Computed values

* ScZr2Au6 [C2/m], (100) surface, 4.3 Å film: HSE12s work function 3.54 eV
* Sc2Mn3Ge(10-10) slab [No. 194], slab thickness = 4.2 Å: DFT-HSE06 (remark: doubtful: it includes the strain energy of another functional's geometry) surface energy 0.31 J/m^2
* Ba3SrRhAu [No. 25]: DFT-r2SCAN avg. distance from Ba to its 10 NNs 3.644 angstrom
* CdFe2O4 [No. 141], neutral interstitial F atom, supercell size: 28 atoms, reference: pure elements: r²SCAN+rVV10 defect formation enthalpy ΔH_f -0.90 eV
* SrZrSe3 [Pnma], (010) surface, 5.9 Å film: DFT-r2SCAN surface energy 0.72 J/m^2
* ordered La4Si0.5Ge2.5 [No. 82], As dopant on a Ge site (site 2 of 2), 1 out of 10: DFT-HSE06 average DOS within approximately ±0.4 eV of the Fermi level 0.485 states/eV per atom
* CaNb6Sn6 [No. 191], Bi dopant on a Sn site (site 2 of 3), 1 out of 18: DFT-PBEsol substitutional energy 0.36 eV
* AlN [No. 225]: HLE16 harmonic mean of the directional hole effective masses 0.618 m₀
* CsRbH2BrCl3 [C2]: DFT-PBEsol mean clamped-ion dielectric constant 2.635, mean long-wavelength refractive index 1.623
* Na2ZnSnS4 [No. 121]: HSEsol average volume per atom 24.3 Å³/atom
* ordered InAs0.6P0.2Sb0.2 [No. 1]: GFN1-xTB (tight binding) polycrystalline longitudinal elastic wave velocity v_l 3.614 km s⁻¹, polycrystalline transverse sound velocity 1.598 km s⁻¹, θ_D from the mean sound velocity 175.1 K
* Hf2CrSi2 [No. 127]: SevenNet-0 (machine-learned potential) (remark: doubtful: the cell is unstable against strain in DFT) C44 77.10 GPa, polycrystalline Poisson's ratio ν (Hill average) 0.342, polycrystalline longitudinal elastic wave velocity v_l 4.908 km s⁻¹, polycrystalline transverse sound velocity 2.404 km s⁻¹, θ_D from the mean sound velocity 318.2 K
* CsSnF3(010) slab [No. 62], slab thickness = 9.0 Å: DFT-HSE06 calculated direct band gap 4.943 eV
* BaMgSi(010) slab [No. 62], slab thickness = 7.1 Å: DFT-PBEsol work function 3.10 eV
* Co3Ni2Cu3 [No. 160], Mn dopant on a Co site (next to 9 Co and 3 Cu), 8.33% Mn doping: DFT-PBEsol average DOS within approximately ±0.4 eV of the Fermi level 1.061 states/eV per atom, spin polarization around the Fermi energy -36.70 %, total spin magnetic moment of the cell 21.67 μ_B, largest local spin magnetic moment μ_spin 2.566 μ_B
* Y4FeGa12 [No. 229], neutral Ga vacancy (5-fold site), supercell size: 34 atoms: r²SCAN+rVV10 (remark: doubtful) total spin magnetic moment of the cell 4.64 μ_B
* PtAu5Cu6(001) slab [No. 71], slab thickness = 11.8 Å: DFT-r2SCAN surface energy 1.35 J/m^2
* Al6As5Sb [No. 6], neutral As vacancy (site 2 of 5), supercell size: 24 atoms: DFT-PBEsol (remark: doubtful) total spin magnetic moment of the cell 0.104 μ_B, largest local spin magnetic moment μ_spin 0.009 μ_B
* TiVAl2(110) slab [No. 123], slab thickness = 9.6 Å: DFT-HSE06 average DOS within approximately ±0.2 eV of the Fermi level 0.433 states/eV per atom
* Np2NSb [No. 166]: rMS-RPBEl average DOS within approximately ±0.4 eV of the Fermi level 2.293 states/eV per atom, spin polarization around the Fermi energy 74.28 %, largest local spin magnetic moment μ_spin 3.566 μ_B
* Ba2IrRh3Ga10 [No. 8]: DFT-PBEsol average volume per atom 19.1 Å³/atom
* Hf2ZrCo3 [No. 123]: DFT-PBEsol C13 140.4 GPa, C44 48.91 GPa, polycrystalline Poisson's ratio ν (Hill average) 0.370, polycrystalline longitudinal elastic wave velocity v_l 4.323 km s⁻¹, polycrystalline transverse sound velocity 1.966 km s⁻¹, θ_D from the mean sound velocity 266.2 K
* CsSnSb [No. 12]: vdW-DF3-opt1 (remark: doubtful: it includes the strain energy of another functional's geometry) E_f -0.40 eV atom⁻¹
* Li3LaNb4O12 [No. 204], Ag dopant on a Li site, 1 out of 6: DFT-r2SCAN average DOS within approximately ±0.4 eV of the Fermi level 0.200 states/eV per atom